First-principles data

At the HSE06 ΔSCF on r2SCAN geometries level, a Ga atom (neighbours O at 1.79, 1.84, 1.84 and 1.89 Å; nearest metal Ga at 2.83 Å) in amorphous GaZnO_x (Ga/Zn = 5/1) (defect-free, quenched sample 8) (remark: not checked against measurements; a learned potential made the glass) shows a core-level Ga 2p binding-energy shift (relative to its element's mean in the defect-free film) of -0.35 eV.
At the HSE06 ΔSCF level, a Ga atom (bonded to 3 N at 1.97 to 2.07 Å and 1 Ga at 2.65 Å; 1.9 Å from the defect's centre; 4.5 Å into the GaN from the interface) (the lower in binding energy of 2 such) at an N vacancy (charge -1; 3.4 Å into the GaN from the interface) in a stack of SiO<sub>2</sub>/GaN(1-100) interface (remark: atoms' shifts narrowly missed their lab check; one small model of the interface) shows a core-level Ga 2p binding-energy shift (relative to the mean line inside the GaN without the defect) of -0.91 eV.
According to HSE06 ΔSCF on r2SCAN geometries, the As<sub>Ga</sub>–C<sub>As</sub> complex in cubic GaAs (charge +1, atom: Ga with 1 C at 2.12 Å and 3 As at 2.50 to 2.52 Å, 2.1 Å from the defect) (remark: such values missed their lab check, which had only other elements; one k-point can split like atoms by about 0.3 eV) has a core-level Ga 2p binding-energy shift (relative to the perfect crystal) of 0.27 eV.
At the HSE06 ΔSCF level, a Ga atom (bonded to 3 N at 1.93 to 1.94 Å; 2.0 Å from the defect's centre; 6.2 Å into the GaN from the interface at the Ga face (0001) of GaN) at an N vacancy (charge +1; 6.2 Å into the GaN from the interface at the N face (000-1) of GaN) in a stack of pseudomorphic Al0.25Ga0.75N on GaN(0001) (remark: atoms' shifts narrowly missed their lab check; one small model of the interface; the alloy is an ordered stand-in) shows a core-level Ga 2p binding-energy shift (relative to the mean line inside the GaN without the defect) of 0.60 eV.